Calculated properties

Formula, Space group, System, Method, Density of states within about 0.2 eV of the Fermi level [states/eV per atom]
Nb6Mo5Al(001) surface, Immm, film thickness 13.6 Å, HSE06, 0.594